With HSE06-D3//r2SCAN+rVV10, we obtain for dicobalt hexacarbonyl tert-butylacetylene adsorbed on bare α-quartz SiO2(0001), closed by siloxane bridges (coverage 0.70 per nm², intact) (remark: not checked against measurements) an E_ad (negative values indicate attraction to the surface) of -0.89 eV. Calculations on HBr adsorbed on H-terminated Si(111), with one H on each top Si atom (non-dissociative adsorption, θ = 0.87 nm⁻²) with RPBE-D3//r2SCAN+rVV10 (remark: not checked against measurements) yield an E_ad (negative values indicate attraction to the surface) of -0.15 eV.